First-principles data

## CoNiSi4 in P4/mmm, #123, neutral interstitial H atom, 24 atoms per supercell, pure elements as reference
PBEsol results
formation energy E_f: 0.91 eV

## Pd5InP in P4/mmm, #123, neutral Pd-on-P antisite, 28 atoms per supercell, pure elements as reference
WC results
remark: doubtful: it includes the strain energy of another functional's geometry
formation energy E_f: 3.88 eV

## inverse spinel Mg2TiO4 in Imma, neutral O vacancy (next to 3 Mg and 1 Ti), 28-atom cell, from the pure elements
PBE results
formation energy E_f: 6.03 eV

## Fe3Co2Ni in P4/mmm, #123, neutral Fe-on-Ni antisite, 24 atoms per supercell, pure elements as reference
MACE-MPA-0 (machine-learned potential) results
formation energy E_f: -0.26 eV

## TaTi3N4 in P-3m1, #164, neutral vacancy on the Ta sublattice, 32 atoms per supercell, pure elements as reference
WC results
remark: doubtful: it includes the strain energy of another functional's geometry
formation energy E_f: 2.85 eV

## CoNiAl2 in Imm2, #44, neutral vacancy on the Co sublattice (site 1 of 3), 24 atoms per supercell, pure elements as reference
MACE-MPA-0 (machine-learned potential) results
formation energy E_f: 0.96 eV

## ZrTaB4 in P6/mmm, #191, neutral vacancy on the Ta sublattice, 24 atoms per supercell, pure elements as reference
WC results
remark: doubtful: it includes the strain energy of another functional's geometry
formation energy E_f: 2.82 eV

## MgB2Si2 in P2_1/c, #14, neutral Si-on-Mg antisite, 30 atoms per supercell, pure elements as reference
MACE-MPA-0 (machine-learned potential) results
formation energy E_f: 1.26 eV